DFT results

Ga-Zn-O in the amorphous phase (Ga:Zn at. ratio 1:5), Zn atom (neighbours O at 1.94, 1.96 and 1.98 Å; nearest metal Ga at 2.80 Å; 1.84 Å from the defect) at an O vacancy (charge +1; the missing O was bonded to 1 Ga and 3 Zn; nearest metals Ga at 1.7 Å, Zn at 1.8 Å, Zn at 2.8 Å, Zn at 2.8 Å and Zn at 3.1 Å)
functional: r2SCAN
remark: a learned potential made the glass; this form is never the stable one in HSE06
s contribution to the local spin moment in the PAW sphere: 0.022 electrons
p contribution to the atom's net spin in its projector augmented-wave (PAW) sphere: 0.042 electrons
net spin of d character in the atom's projector augmented-wave sphere: 0.022 electrons